Compound	Symmetry	Method	Formation energy per atom [eV per atom]
Ag5W3V10Ti2	No. 129	r2SCAN	-0.03